At the DFT-PBEsol level, Ge$_2$ScY (Pm) shows a density of states within about 0.4 eV of the Fermi energy of 0.526 states/eV per atom, a frequency of the highest optical mode at Γ in the computed cell of 241.6 cm-1 and a ΔH$_{mix}$ relative to ScGe (Cmcm) and YGe (Cmcm) of 28.27 meV/atom.
According to vdW-DF-cx, B$_3$CY$_2$ (Imm2) has a density of states within about 0.4 eV of the Fermi energy of 0.233 states/eV per atom.